DFT results

When rhombohedral KScC2O6 (R-3, rhombohedral) is calculated with r²SCAN, the energy of formation is -2.27 eV per atom.